DFT results

Within rVV10, tetragonal OsO4 in No. 121 (under 6 GPa) is found to have a lowest optical phonon at the zone centre (negative if imaginary) of 169.1 cm⁻¹. monoclinic LaBiO2Se in No. 11 ([001] axis strained uniaxially by -1.5%) was studied in GGA-PBEsol, where its lowest optical phonon at the zone centre (negative if imaginary) equals 65.38 cm⁻¹, its mean electronic relative permittivity equals 7.390 and its long-wavelength refractive index (mean over directions) equals 2.719. Within BEEF-vdW, tetragonal ZrMoSi6 in No. 123 (constrained to the ZrMoAl6 lattice) is found to have a magnetic moment of 0.06 μB per atom. cubic CsLiSO4 in No. 216 was studied in GGA-PBEsol, where its shear modulus (Hill average) equals 19.30 GPa, its Young's modulus (Hill average) equals 50.02 GPa, its elastic constant C11 equals 58.95 GPa, its elastic constant C12 equals 31.86 GPa and its elastic constant C44 equals 24.46 GPa. hexagonal Sr2NiCuSb2 in No. 187 was studied in GGA-PBEsol, where its volume equals 24.9 Å³ per atom. tetragonal Ag2ScInS4 in No. 82 (shear strain of +1.2% between the [001] and [100] directions) was studied in GGA-PBEsol, where its energy relative to the unstrained cell equals 0.160 meV/atom and its shear stress equals 0.182 GPa. TaTiWMo in F-43m was studied in GGA-PBEsol, where its density of states within about 0.2 eV of the Fermi level equals 1.163 states/eV per atom, its mean Fermi velocity equals 5.238 10⁵ m/s, its shear modulus (Hill average) equals 59.41 GPa, its Young's modulus (Hill average) equals 163.7 GPa, its elastic constant C11 equals 315.4 GPa and its elastic constant C12 equals 177.3 GPa. orthorhombic Al4GeSiO10 in No. 38 was studied in SevenNet-0+D3(BJ) (machine-learned potential), where its shear modulus (Hill average) equals 105.3 GPa, its Young's modulus (Hill average) equals 270.5 GPa, its Poisson's ratio (Hill average) equals 0.284, its longitudinal speed of sound in a polycrystal equals 9.390 km/s, its transverse speed of sound in a polycrystal equals 5.156 km/s and its elastic Debye temperature equals 803.5 K. Within DFT-LDA, Sr2CdSe2F2 in P-4m2 is found to have a shear modulus (Hill average) of 30.06 GPa, a Young's modulus (Hill average) of 77.69 GPa, an elastic constant C11 of 117.7 GPa, an elastic constant C12 of 29.84 GPa and an elastic constant C13 of 46.69 GPa. rhombohedral Ti3Mo2Si2C7 in No. 160 was studied in GGA-PBEsol, where its volume equals 12.0 Å³ per atom. Within GGA-PBEsol, trigonal La3O2S in No. 164 (constrained to the La3N2S lattice) is found to have a resistivity times mean free path, ρλ (along c) of 14.79 10⁻¹⁶ Ω m². orthorhombic Y2PdCuAl4 in No. 38 was studied in N12, where its density of states within about 0.2 eV of the Fermi level equals 0.310 states/eV per atom.